{"formula": "amorphous phase of In-Ga-Zn-O with 2:1:3 cation stoichiometry", "case": "Zn atom (bonded to 5 O; to 4 O without the defect; 2.84 Å from the defect) at interstitial H (charge -1; as a hydroxyl; nearest metals Zn at 2.3 Å, Zn at 2.3 Å, Zn at 2.5 Å, Zn at 2.6 Å and Zn at 2.8 Å)", "xc": "HSE06 on r2SCAN geometries", "remark": "such values missed their lab check; a learned potential made the glass; metals trap two of the electrons, and in HSE06 such forms are almost never as stable as charge +1; includes a lasting rearrangement of the glass", "quadrupole coupling C_Q of ⁶⁷Zn [MHz]": -25.4}
{"formula": "non-crystalline In-Zn oxide of metal composition In:Zn = 1:5", "case": "Zn atom (with a share of the trapped electrons; neighbours O at 1.90 and 2.11 Å; H at 1.60 Å; nearest metal Zn at 2.88 Å; 1.6 Å from the defect) at an O vacancy with one H 2.3 Å away (charge -1; as H on metal; the missing O was bonded to 1 In and 4 Zn; the metals nearest to the vacant site are Zn at 1.5 Å, Zn at 1.7 Å, Zn at 2.0 Å, Zn at 2.4 Å and In at 2.4 Å)", "xc": "LAK on r2SCAN geometries", "remark": "such values missed their lab check; a learned potential made the glass; it may ionize in a larger cell; metals trap two of the electrons, and in HSE06 such forms are almost never as stable as charge +1", "quadrupole coupling C_Q of ⁶⁷Zn [MHz]": -39.1, "field-gradient asymmetry η": 0.62}